Calculated properties

When Pt1 S6 Zr2 (P$\bar{3}$1m) (+1% biaxial strain in the (0001) plane) is calculated with rev-vdW-DF2, the median ħω of optical transitions is 2.975 eV, the strain energy per atom is 1.516 meV/atom and the average in-plane stress (tensile positive) is 1.193 GPa. We ran PBEsol on O8 Si2 Sn1 Zr1 (I$\bar{4}$) and found that its median ħω of optical transitions is 9.258 eV. We ran r2SCAN on Al2 O5 Sr2 (P4/mmm) and found that its median ħω of optical transitions is 11.02 eV. We ran HSE06+BSE on hexagonal CaH$_{2}$ (started as P63/mmc) and found that its median ħω of optical transitions is 4.607 eV. When HfZr3O8 (P422) is calculated with r2SCAN, the median ħω of optical transitions is 8.809 eV. When Be1 S3 Te1 Zn3 (R3m) is calculated with HSE06, the median ħω of optical transitions is 6.906 eV. When As1 O8 Sc2 V1 (I$\bar{4}$) is calculated with TASK, the median ħω of optical transitions is 7.747 eV. When Li4Hf2Se5S (Pm) is calculated with PBEsol, the median ħω of optical transitions is 4.720 eV. We ran r2SCAN on Sr2HfPtO6 (Fm-3m) (at 2.5 GPa) and found that its median ħω of optical transitions is 7.606 eV. We ran r2SCAN on Ga1 O6 Sc1 Y2 (R$\bar{3}$) and found that its median ħω of optical transitions is 8.985 eV. When Al1 Ga4 In3 P8 (Pm) is calculated with mBJ, the median ħω of optical transitions is 5.074 eV. When Br1 Hg1 I1 (Cmc2$_{1}$) is calculated with SG4, the median ħω of optical transitions is 5.335 eV. When At1 Bi3 O4 (P4/mmm) is calculated with r2SCAN+rVV10, the median ħω of optical transitions is 5.344 eV. When B2 Cu2 S3 Se1 (Pc) (+3% uniaxial strain along [100]) is calculated with PBEsol, the median ħω of optical transitions is 4.898 eV, the strain energy per atom is 6.562 meV/atom and the uniaxial stress (tension positive) is 4.983 GPa. We ran TASK on Ca1 O3 Zr1 (Amm2) and found that its median ħω of optical transitions is 9.901 eV. We ran Hartree-Fock on Cd3 O8 Si2 Sn1 (C2/m) and found that its median ħω of optical transitions is 16.56 eV. We ran PBEsol on Mg1 S7 Zn6 (R3m) and found that its median ħω of optical transitions is 6.191 eV. When O5 Sr2 Y2 (P4/mmm) (on the lattice of Sr2Sc2O5) is calculated with PBEsol, the median ħω of optical transitions is 8.304 eV. We ran r2SCAN on F14 In2 Lu1 Sc3 (Imm2) and found that its median ħω of optical transitions is 8.966 eV. When Br5 Cl1 Rb2 Sn1 (I4mm) is calculated with SCAN+rVV10, the median ħω of optical transitions is 8.416 eV. When Al3 As2 Ga1 N1 P1 (Cm) is calculated with PBEsol, the median ħω of optical transitions is 4.333 eV. When Cl6 Fr2 Ga1 K1 (Fm$\bar{3}$m) is calculated with AK13, the median ħω of optical transitions is 12.92 eV. When Aurivillius-phase BaBi$_{2}$Ta$_{2}$O$_{9}$ (I4/mmm) is calculated with SCAN, the median ħω of optical transitions is 6.692 eV. We ran N12-SX on Ba1 Hg1 K1 Sb1 (P4/nmm) and found that its median ħω of optical transitions is 2.381 eV. When chalcopyrite AgGaSe$_{2}$ (+3.38% shear strain between [001] and [110]) is calculated with LDA, the median ħω of optical transitions is 3.576 eV, the strain energy per atom is 2.149 meV/atom and the shearing stress is 0.865 GPa. When C1 N2 O1 S2 (P2$_{1}$2$_{1}$2$_{1}$) is calculated with rev-vdW-DF2, the median ħω of optical transitions is 5.919 eV. When Al1 B2 Ga2 N5 (Imm2) (+1.8% shear strain between [010] and [001]) is calculated with r2SCAN, the median ħω of optical transitions is 9.746 eV, the strain energy per atom is 2.026 meV/atom and the shearing stress is 4.101 GPa. We ran HLE17 on Ga1 Na1 Te2 (P$\bar{4}$m2) (+1% biaxial strain in the (001) plane, other dimensions held) and found that its median ħω of optical transitions is 4.651 eV. We ran PBEsol on F6 Fr2 Pt1 (Fm$\bar{3}$m) (on the lattice of Fr2NiF6) and found that its median ħω of optical transitions is 11.34 eV. When MgSiO$_{3}$ post-perovskite (Cmcm) is calculated with r2SCAN, the median ħω of optical transitions is 14.44 eV. We ran r2SCAN on O6 Sr1 Te1 Zr1 (P312) (at 6 GPa) and found that its median ħω of optical transitions is 9.981 eV. We ran TASK on Li2 Na2 O2 S2 Ti1 (C2/m) (at 16 GPa) and found that its median ħω of optical transitions is 5.379 eV.